## the transition state of the gas-phase protolysis MgCp2 + N2H4 → Mg(NH2NH)Cp + CpH, singlet path
ωB97X-D3(BJ) results
breaking magnesium–carbon bond distance: 2.54 angstrom
Mayer bond order of the breaking Mg–C bond: 0.53
breaking hydrogen–nitrogen bond distance: 1.59 angstrom
Mayer bond order of the breaking H–N bond: 0.24
Mg···N separation in the nascent bond: 1.99 angstrom
Mg–N Mayer bond order (forming bond): 0.76